Calculations on Pt4TeSSe6 (space group Pm) with PBE+D3(BJ) yield a cell volume per atom of 20.0 Å³ per atom.